Simulation summary

Within DFT-r2SCAN, Si at the Σ11 (113)[1-10] symmetric tilt grain boundary in fcc Al (one solute atom per 0.93 nm²) (remark: only its sign was checked against measurements) is found to have a change in Griffith work of interfacial separation per solute atom (Rice-Wang, negative if embrittling), solute kept at the site where cleavage finds it of -0.23 eV and a change in the Griffith work of interfacial separation due to the solute (solute left at the site where cleavage finds it) of -0.04 J m⁻².